Calculated properties

compound & space group & functional & result \\
\hline
Fr3MnBr5 & I4/mcm & r2SCAN+U+rVV10 & m_h* (ab plane) 2.6 m_e; hole eff. mass (c direction) 10 m_e \\
monoclinic MgNSc₃ & Pm & r2SCAN meta-GGA & volume 19.1 Å^3/atom \\
orthorhombic Sn₂Ti & Fddd & r2SCAN meta-GGA & ρλ along the worst axis 34.6 ×10⁻¹⁶ Ω m² \\
hexagonal Ag₃Al₂La & P6/mmm & r2SCAN meta-GGA & wavelength of the dip in reflectivity 460 nm; reflectance R(λ_dip) 42 % \\
orthorhombic La₄NSe₂Te & Cmcm & r2SCAN+rVV10 & Bader partial charge averaged over La sites 1.55 e; Bader partial charge averaged over N sites -1.70 e; Bader partial charge averaged over Te sites -1.48 e; Bader partial charge averaged over Se sites -1.52 e \\
orthorhombic RhSn₄Sr & Cmcm & r2SCAN meta-GGA & volume 25.0 Å^3/atom \\
trigonal Cl₆InPbRb & P3̄1c & r2SCAN+rVV10 & Bader partial charge averaged over Rb sites 0.88 e; Bader partial charge averaged over Pb sites 1.35 e; Bader partial charge averaged over In sites 1.76 e; Bader partial charge averaged over Cl sites -0.66 e \\
monoclinic Ni₄Sr₃Zn₂ & C2/m & r2SCAN meta-GGA & EFG V_zz (Zn) 7.24 ×10²¹ V/m²; Zn-site field-gradient asymmetry parameter 0.57; magnitude of C_Q(Zn) 21.4 MHz; highest NQR transition frequency for Zn 6.07 MHz \\
tetragonal Co₂Hf₃Mn & P4/mmm & r2SCAN meta-GGA & magnitude of m_s(Mn) with SOC 0.30 μ_B; magnitude of m_s(Co) with SOC 1.30 μ_B; total spin mag. moment incl. SO coupling 1.33 μB per formula unit \\
orthorhombic InNa₅O₄ & Pbca & r2SCAN + SOC & r2SCAN gap with SOC 2.29 eV \\
hexagonal Ca₂PdSi₃ & P6/mmm & r2SCAN meta-GGA & unscreened Drude plasma energy 3.33 eV; lowest bare plasma energy over all polarisations 3.00 eV; lowest plasmon energy 1.30 eV; above-plasmon transparency window width 0.00 eV; solar absorptance at zero transmittance 55 %; daylight transmission at 10 nm thickness 33 % \\
triclinic C₁₉H₃Cl₉N₂S₂ & P1̄ & r2SCAN+rVV10 & shortest C–H distance 1.09 angstrom; shortest C–N distance 1.30 angstrom; distance between nearest carbon atoms 1.38 angstrom; shortest C–Cl distance 1.71 angstrom; shortest C–S distance 1.73 angstrom \\
orthorhombic AlCuTi & Cmcm & r2SCAN meta-GGA & elastic stiffness constant C11 233 GPa; elastic stiffness constant C12 115 GPa; elastic stiffness constant C13 60.9 GPa; elastic stiffness constant C22 175 GPa; elastic stiffness constant C23 121 GPa; elastic stiffness constant C33 214 GPa \\
AuGaSb & P-1 & r2SCAN meta-GGA & free-carrier plasma frequency 5.67 eV; RMS Fermi velocity 9.55 ×10⁵ m/s; ρλ 15.4 ×10⁻¹⁶ Ω m²; smallest principal plasma frequency 3.82 eV; maximum plasma energy ħω_p 6.62 eV; product of resistivity and electron mean free path along the most favourable axis 11.7 ×10⁻¹⁶ Ω m² \\
triclinic C₁₀H₁₆ClN₂S₄Sb & P1̄ & r2SCAN+rVV10 & volume 11.1 Å^3/atom \\
orthorhombic Cl₃RbZn & Cmc2₁ & r2SCAN+rVV10 & magnitude of C_Q(Zn) 13.2 MHz; highest NQR transition frequency for Zn 3.88 MHz \\
tetragonal FeRh₃ & I4/mmm & r2SCAN meta-GGA & heat of formation -0.10 eV/atom \\
tetragonal FeGe₄La₂Mn₃ & P4̄m2 & r2SCAN meta-GGA & Bader partial charge averaged over La sites 1.51 e; Bader partial charge averaged over Mn sites 0.47 e; Bader partial charge averaged over Fe sites 0.07 e; Bader partial charge averaged over Ge sites -1.12 e \\
tetragonal CMgNi₂Ru & P4/mmm & r2SCAN meta-GGA & unscreened Drude plasma energy 1.56 eV; lowest bare plasma energy over all polarisations 1.39 eV; lowest plasmon energy 16.39 eV; negative of the ratio of the real to the imaginary part of the permittivity at 633 nm 0.23; solar absorptance at zero transmittance 43 %; daylight transmission at 10 nm thickness 26 % \\
orthorhombic PdSc₂Se & Cmcm & r2SCAN meta-GGA & wavelength of the dip in reflectivity 550 nm; reflectance R(λ_dip) 33 % \\
trigonal K₃O₉Os₂Sc & P3̄m1 & r2SCAN meta-GGA & ρλ along the worst axis 106 ×10⁻¹⁶ Ω m² \\
rhombohedral BiGe₃LiTe₅ & R3m & r2SCAN+rVV10 & energy spacing of the two uppermost valence bands 0.14 eV \\
Cs2NaPCl6 & Fm-3m & r2SCAN + SOC & valence-band spin splitting Δ_v 0.00 meV; valence-band linear Rashba/Dresselhaus spin-splitting coefficient 0.00 eV Å; SOC-induced conduction-band spin splitting 0.00 meV; spin-splitting coefficient α_CB 0.00 eV Å \\
tetragonal Br₂CeCs₂S₂ & I4/mmm & r2SCAN+rVV10 shifted to the HSE06 gap & zero-frequency electronic refractive index 2.17; ε_inf 4.69; optical constant n at 589 nm 2.19; Δn (long-wavelength limit) 0.397; refractive-index anisotropy at 589 nm 0.274; direct-transition absorption onset at α = 1 × 10⁴ cm⁻¹ 1.47 eV \\